{"formula": "the reaction Ni(CH2CHCH2)(Cp)* → Ni(CH2CHCH2)* + (Cp)* on Al/Ni-terminated NiAl(110) precovered with 3.0 (Cp) per nm²", "case": "1.64 nm² cell", "xc": "rev-vdW-DF2", "remark": "this method missed its lab check on clean surfaces' barriers; the barrier may be too high, as the path starts above the reactants' lowest state; DFT didn't follow the whole path", "activation barrier from the adsorbed reactant [eV]": 2.15, "energy of the transition state relative to the gas-phase reactant [eV]": 1.61}
{"formula": "a shorted capacitor of tetragonal (P4mm) KNbO3 (001) between VN(001) electrodes", "case": "16 cation planes thick, ending in NbO2 below and KO above, rock-salt VN strained to fit the film, started as one domain, polarized toward the top interface, polarity named as it started, planes counted from the interface that the polarization points away from", "xc": "r2SCAN+rVV10", "remark": "not checked against measurements; the film split into two opposed domains, so its polarization and field are only means", "mean cation Bader charge in cation plane 1 [e]": 2.69, "mean cation Bader charge in cation plane 2 [e]": 0.83, "mean cation Bader charge in cation plane 3 [e]": 2.80, "mean cation Bader charge in cation plane 4 [e]": 0.83, "mean cation Bader charge in cation plane 5 [e]": 2.81, "mean cation Bader charge in cation plane 6 [e]": 0.83}
{"formula": "SiHCl2/CoSi(100) adsorption system (Co/Si-terminated, 3.4 CO/nm² preadsorbed)", "case": "1.17 nm² of surface per periodic cell", "xc": "rev-vdW-DF2", "net Bader charge on the adsorbate [e]": -0.07, "work function change on adsorption [eV]": -0.02, "highest harmonic wavenumber of the adsorbate [cm-1]": 1667}
{"formula": "hydroxylated monoclinic-phase ZrO2(001) at 7.5 bridging OH per nm²", "case": "reaction O-Zr(C5H5)(NMe2)2* + H2O → O-Zr(C5H5)(NMe2)(OH)* + HNMe2 (co-reactant's ligand exchange; following O-H* + ZrCp(NMe2)3 → O-Zr(C5H5)(NMe2)2* + HNMe2; the grafted Zr is bonded to two O and one OH of the surface), calculated in a cell of 1.07 square nanometers", "xc": "rev-vdW-DF2//r2SCAN+rVV10", "remark": "not checked against measurements", "adsorption energy before reaction (negative if bound) [eV]": -0.82, "reaction energy (from the separated reactants to the separated products) [eV]": -0.47, "reaction energy (from the separated reactants to the separated products, at the best site found) [eV]": -1.22, "reaction energy (from the separated reactants to the adsorbed products, before desorption) [eV]": -1.16, "desorption energy of the gaseous product [eV]": 0.69}
{"formula": "Zn-doped Si (Fd-3m, 7.7×10²⁰ cm⁻³, 1.56 at.% substitutional Zn)", "case": "periodic charge-neutral doping, pristine r2SCAN lattice constants, SOC not included", "xc": "TASK on r2SCAN geometries", "remark": "the same calculation in HSE06 missed its lab check", "computed change in the band gap on doping (between the host-like band edges) [eV]": -0.234}
{"formula": "amorphous InGaZnO_x (In/Ga/Zn molar ratio 3/1/1)", "case": "Zn atom (with a share of the trapped electrons; neighbours O at 1.97, 2.00 and 2.04 Å; nearest metal In at 2.56 Å; 4.96 Å from the defect) at interstitial H (charge -1; as a hydroxyl; nearest metals Zn at 2.6 Å, In at 2.9 Å, In at 2.9 Å, Ga at 3.0 Å and In at 3.1 Å)", "xc": "HSE06 ΔSCF on r2SCAN geometries", "remark": "not checked against measurements; a learned potential made the glass; it may ionize in a larger cell; metals trap two of the electrons, and in HSE06 such forms are almost never as stable as charge +1; without the cell's charged background, about 0.2 eV higher per unit of positive charge", "core-level Zn 2p binding-energy shift (relative to its element's mean in the defect-free film) [eV]": -0.18}
{"formula": "elementary step SiH3N(C(CH3)(NCH3))(CH3)* → SiH3* + Me-amd* on the (111) surface of nickel", "case": "Me-amd: N,N'-dimethylacetamidinate", "xc": "harmonic transition-state theory on rev-vdW-DF2", "remark": "this method missed its lab check on barriers; it probably has a faster way to split; only an estimate, as no saddle converged; a reactant or product has no intact minimum", "log10 of the backward rate constant in s⁻¹ (300 °C, per site at unit coverages)": -7.7}
{"formula": "amorphous InGaZnO_x (In/Ga/Zn molar ratio 2/1/3)", "case": "O atom (neighbours In at 2.03 Å (which has 6 O), In at 2.08 Å (5 O), In at 2.08 Å (6 O)), quenched, defect-free, sample ID 4, 1 eV broadening applied, energy calibrant: measured ZnO peak", "xc": "r2SCAN with a full core hole", "remark": "such values missed their lab check; a learned potential made the glass", "onset of the O K-edge absorption (where the cross-section reaches 0.25 Mb) [eV]": 531.56, "centroid of the O K-edge absorption (over 528 to 548 eV) [eV]": 538.45, "peak energy of the O K-edge absorption (1st of 2 peaks) [eV]": 533.1, "peak energy of the O K-edge absorption (2nd of 2 peaks) [eV]": 539.1}
{"formula": "substitutional Cl on the O site in amorphous In-Ga-O (In:Ga = 1:5)", "case": "O site, first coordination shell in the undefected structure: 3 Ga at 1.83, 1.95, 1.95 Å", "xc": "HISS", "remark": "a learned potential made the glass; not checked against measurements; one site in one model; includes a lasting rearrangement of the glass", "Fermi level, counted upwards from the conduction band minimum, at which the ion takes two electrons and parts into a neutral O vacancy and a distant ion (charge +1) [eV]": 0.87}
{"formula": "an intermediate of the gas-phase ligand exchange Ni(acac)2 + SiH3N(CH3)2 → Ni(N(CH3)2)(acac) + SiH3OC(CH3)(CHC(CH3)(O))", "case": "triplet, with both the old and the new bonds; acac: acetylacetonate", "xc": "ωB97X-D3(BJ)", "Si-O distance (bond that the reaction forms) [Å]": 1.86, "Si-O Mayer bond order (bond that the reaction forms)": 1.06}
{"formula": "cubic ordered Mg0.125Zn0.875Se", "sg": "F-43m, cubic", "case": "Al dopant on a Zn site, ordered alloy, Wyckoff 24g, coordinated by 4 Se at an average distance of 2.46 Å, most favourable growth limit, chemical potentials relative to the elemental phases of -0.07 eV (Al) and 0 eV (Zn)", "xc": "r2SCAN with HSE06 band edges + a hydrogenic model with r2SCAN's band mass", "remark": "not checked against measurements", "formation energy with Fermi level at valence band top (charge 0) [eV]": 0.87}
{"formula": "SiOCN glass (H atomic fraction 11%, model stoichiometry Si40O40N18C10H14)", "case": "reaction Si-N + H2S → Si-SH + H-N of one molecule with one Si-N bond, at one 1.75 Å bond picked for a low product, with the attacked Si bonded to 2 O and 2 N, and the leaving N to 3 Si at angles of 125° and 126° to the bond, in the product", "xc": "r2SCAN+rVV10", "remark": "the glass is a bond-switching model", "distance from the attacked Si to the leaving N [Å]": 3.16, "distance from the attacked Si to the molecule's S [Å]": 2.09, "distance from the molecule's S to the transferred H [Å]": 3.06, "distance from the leaving N to the transferred H [Å]": 1.01}
{"formula": "amorphous SiO2 with 4.1 OH per nm²", "case": "etch step (*O)3SiF + HF(g) + NH3(g) → (*O)2SiF2 + *OH + NH3(g) (HF breaking the Si-O back bond, with NH3 as the proton's relay), at a site where one Si atom starts bonded to F at 1.59, O at 1.60, O at 1.63, O at 1.63 Å, 1.45 nm² cell", "xc": "RPBE//r2SCAN+rVV10", "remark": "not checked against measurements; a better way to the gas may need less; one patch of a glass that a learned potential made; one site of one small amorphous model; the reference surface relaxed to a lower form; the surface is metastable, as it has a lower form", "desorption energy of the gaseous product [eV]": 0.41}
{"formula": "hexagonal Ti", "sg": "P6_3/mmc, hexagonal", "case": "interstitial N atom at a prismatic edge dislocation with b = 1/3⟨11-20⟩, 1/3⟨11-20⟩(1-100) slip system, line direction ξ = [0001], 1 defect per 9.2 Å of line length", "xc": "GGA-PBEsol", "distance from N to its nearest atom (in the bulk) [Å]": 2.04, "Löwdin charge of N (in the bulk) [e]": -0.76}
{"formula": "reaction Al(CH3)2(Cp)* → Al(CH3)2* + (Cp)* on Al-terminated Ni2Al3(10-11)", "xc": "optB88-vdW//rev-vdW-DF2", "remark": "the same calculation in rev-vdW-DF2 missed its lab check; an adsorbate's ring lies on the surface, and has nearly left its metal", "activation barrier from the adsorbed reactant [eV]": 0.09}
{"formula": "amorphous In-Zn oxide (In:Zn = 1:2)", "case": "O atom (bonded to 2 In and 2 Zn at 1.97 to 2.27 Å), defect-free, quenched sample 3", "xc": "r2SCAN with semicore states", "remark": "such values missed their lab check; a learned potential made the glass; the sign means little, as η is near 1", "quadrupole coupling C_Q of ¹⁷O [MHz]": 2.18}